Calculated properties

transition-state theory on HSE06-D3(BJ)//r2SCAN+rVV10 run on amorphous SiO2 surface with an OH density of 4.1 nm⁻², reaction O-H* + ZrCl4 → O-ZrCl3* + HCl, at a gas pressure of 10 Pa, in a 1.45 nm² simulation cell (remark: r2SCAN+rVV10 missed its lab check on sticking probabilities; one patch of a glass that a learned potential made; the slab has a lower form) finished: log10 of the net rate per site in s⁻¹ at 150 °C, ignoring competing reactions = 4.2, log10 of the net rate per site in s⁻¹ at 250 °C, ignoring competing reactions = 4.2, log10 of the net rate per site in s⁻¹ at 350 °C, ignoring competing reactions = 4.1, log10 of the net rate per site in s⁻¹ at 450 °C, ignoring competing reactions = 3.9